Computed values

formula & symmetry & system & functional & remark & result \\
\hline
orthorhombic Zr$_2$O(AsO$_4$)$_2$ & Cmce, #64 & - & r²SCAN & - & ΔE$_f$ -2.45 eV/atom \\
orthorhombic HfTa$_2$Ir$_2$CuInSn$_2$(010) slab & Imm2, #44 & - & r²SCAN & may be polar & surface energy 2.06 J m⁻² \\
monoclinic BiS$_2$ & C2/m, #12 & - & r2SCAN+rVV10 & - & calculated density 6.27 g cm⁻³; E$_{compound}$ − E$_{competing}$ phases 35 meV per atom; cohesive energy per atom 3.24 eV/atom \\
triclinic MgNiTi$_3$SnO$_{10}$ & P$\bar{1}$, #2 & - & HSE06 & - & ΔE$_f$ -2.63 eV/atom \\
orthorhombic Hf$_2$TiSi$_4$SbSe & Amm2, #38 & - & r²SCAN & - & volume per atom 17.3 Å³ per atom \\
cubic Sc$_6$Re$_6$Ga$_{17}$ & Fm$\bar{3}$m, #225 & - & a learned potential, on a structure that the potential relaxed and DFT didn't & - & V$_{MLIP}$ (MLIP-relaxed geometry, not DFT-relaxed) 17.00 Å³ per atom; energy of formation ΔE$_f$ from a machine-learned interatomic potential at the geometry optimized with that potential rather than DFT -0.338 eV/atom; energy relative to competing phases from a machine-learning potential, on a geometry optimized with the potential but not with DFT 86 meV per atom \\
MgHgZn2Se4 & I-42m & - & r2SCAN+rVV10 & - & calculated direct gap E$_g$^dir 1.45 eV \\
tetragonal Ta$_3$Ru$_8$Al$_5$(102) slab & I4/mmm, #139 & - & r²SCAN & - & surface energy 2.73 J m⁻² \\
hexagonal AlTa$_2$N$_3$ & P6$_3$/mmc, #194 & - & r²SCAN & - & modulus of rigidity (G) 252 GPa; Young's modulus 604 GPa \\
monoclinic TiV$_9$O$_{25}$ & P2$_1$/m, #11 & - & r2SCAN+U & the magnetic order is undecided & total magnetic moment per atom 0.03 μ_B/atom \\
NaLi5Au3Sn3 & P3m1 & - & r2SCAN+rVV10 & - & ΔE$_f$ -0.49 eV/atom \\
monoclinic In$_2$SiO$_5$ & C2/c, #15 & - & HSE06 & - & ΔE$_f$ -2.11 eV/atom \\
orthorhombic HfZrSiN$_4$ & Imma, #74 & - & r²SCAN & - & total magnetic moment per atom 0.00 μ_B/atom \\
cubic Ni$_2$TiO$_4$ & Fd$\bar{3}$m, #227 & - & r2SCAN+U+rVV10 & - & bulk elastic modulus 201 GPa \\
triclinic Ba$_2$Sr$_6$AlV$_3$O$_{16}$ & P$\bar{1}$, #2 & - & r2SCAN+U & - & calculated density 5.43 g cm⁻³; E$_{compound}$ − E$_{competing}$ phases 50 meV per atom \\
monoclinic CaNdNiTaO$_6$ & Pc, #7 & - & r2SCAN+U & - & volume per atom 12.1 Å³ per atom \\
D019 Co3Pt & P63/mmc & - & r²SCAN & - & ΔE$_f$ -0.12 eV/atom \\
tetragonal La$_5$Os$_2$Si$_2$Sb$_2$O$_3$Br & P4/nmm, #129 & - & r2SCAN+rVV10 & - & calculated density 7.70 g cm⁻³; E$_{compound}$ − E$_{competing}$ phases 16 meV per atom; cohesive energy per atom 6.34 eV/atom; DOS at E$_F$ 0.30 per eV per atom \\
orthorhombic CaIrSn$_2$ & Immm, #71 & - & rev-vdW-DF2 & - & volume per atom 23.7 Å³ per atom \\
hexagonal SrNi & P6$_3$/mmc, #194 & spin-unpolarized & r2SCAN+rVV10 & - & calculated density 4.34 g cm⁻³; cohesive energy per atom 3.44 eV/atom; DOS at E$_F$ 0.95 per eV per atom \\
triclinic Bi$_3$HfGeTa$_{11}$O$_{36}$ & P1, #1 & - & r2SCANh & - & ΔE$_f$ -2.80 eV/atom \\
tetragonal Ni$_{11}$CuSn$_2$Te$_4$ & P4mm, #99 & - & PBEsol & - & ΔE$_f$ -0.19 eV/atom \\
tetragonal ZrNi$_4$As$_2$ & P4$_2$/mnm, #136 & - & r²SCAN & - & ΔE$_f$ -0.57 eV/atom \\
monoclinic CsNaLiSb & P2$_1$/m, #11 & - & r2SCAN+rVV10 & - & total magnetic moment per atom 0.00 μ_B/atom \\
rhombohedral LuHf$_2$Os$_6$ & R$\bar{3}$m, #166 & - & r²SCAN & - & calculated density 18.42 g cm⁻³; E$_{compound}$ − E$_{competing}$ phases 90 meV per atom; cohesive energy per atom 7.70 eV/atom; DOS at E$_F$ 0.84 per eV per atom \\
rhombohedral NiHfO$_3$ & R$\bar{3}$, #148 & - & r2SCAN+U & - & calculated density 8.37 g cm⁻³; E$_{compound}$ − E$_{competing}$ phases 112 meV per atom \\
orthorhombic PbCd$_5$O$_4$(BO$_3$)$_2$ & Pnma, #62 & - & r²SCAN & - & volume per atom 12.6 Å³ per atom \\
tetragonal CdIn$_2$SnP$_4$ & I$\bar{4}$2m, #121 & - & r2SCAN+rVV10 & - & calculated density 4.79 g cm⁻³; E$_{compound}$ − E$_{competing}$ phases 1 meV per atom; cohesive energy per atom 3.29 eV/atom \\
orthorhombic UHf$_3$C$_4$ & Cmmm, #65 & - & r²SCAN & - & ΔE$_f$ -0.86 eV/atom \\
karrooite (MgTi$_2$O$_5$) & Cmcm, #63 & (023) slab & PBEsol & - & surface energy 0.79 J m⁻² \\
orthorhombic MgOsB$_2$ & Pnma, #62 & - & r²SCAN & - & calculated density 8.95 g cm⁻³; E$_{compound}$ − E$_{competing}$ phases 42 meV per atom; cohesive energy per atom 5.74 eV/atom; DOS at E$_F$ 0.18 per eV per atom \\
CaGeO3 wollastonite & P-1 & - & r²SCAN & - & total magnetic moment per atom 0.00 μ_B/atom \\